Within AM05, TaNb2CO2 (Cm) (on the lattice of TaNb2CN2) is found to have a DOS near EF (about ±0.2 eV) of 0.496 states/eV per atom.
LaGe (lanthanum germanide) (Pnma, No. 62) was studied in WC, where its DOS near EF (about ±0.2 eV) equals 0.875 states/eV per atom.
Within DFT-PBE, Ti2NF2Cl (Pmmm, No. 47) is found to have a DOS near EF (about ±0.2 eV) of 0.431 states/eV per atom.
Ag2SrSnS4 (silver strontium tin sulfide) (C2/m, No. 12) was studied in DFT (LDA) (remark: doubtful), where its DOS near EF (about ±0.2 eV) equals 0.306 states/eV per atom.
the Co-Fe-Cd compound Co2FeCd (P4/mmm, No. 123) was studied in DFT-PBEsol, where its DOS near EF (about ±0.2 eV) equals 0.883 states/eV per atom, its average vF equals 2.516 10⁵ m/s, its spin polarization near the Fermi level equals -47.03 % and its largest local spin magnetic moment μ_spin equals 2.592 Bohr magnetons.
the Ag-In compound AgIn (P-6m2, No. 187) (+1.5% uniaxial strain along [11-20]) was studied in DFT (r2SCAN), where its DOS near EF (about ±0.2 eV) equals 0.281 states/eV per atom, its average vF equals 11.62 10⁵ m/s, its elastic strain energy equals 1.199 meV per atom and its uniaxial normal stress (compression negative) equals 0.956 GPa.
Within DFT-PBE, the Nb-Ag compound NbAg (Pmma, No. 51) is found to have a DOS near EF (about ±0.2 eV) of 0.636 states/eV per atom and an average vF of 4.599 10⁵ m/s.
TaC (tantalum carbide) (F-43m, No. 216) was studied in DFT-PBE, where its DOS near EF (about ±0.2 eV) equals 0.363 states/eV per atom and its average vF equals 6.882 10⁵ m/s.